DFT results

AFQMC on cohesion (against r²SCAN) gives KInO2 [R-3m] a cohesive energy correction ΔE_coh from AFQMC of 0.04 eV per atom.
r²SCAN+rVV10 predicts that the (0 0 1) surface plane of CuMg2V2O8 [P2_1/c] has a surface formation energy of 1.16 J m-2.